Computed values

formula  system  method  remark  solution energy per atom at the most stable site relative to triplet O₂ gas [eV]
an extra O atom in amorphous W2C  mean over cells, without zero-point energy  r²SCAN  not checked against measurements; a learned potential made the glass  -2.20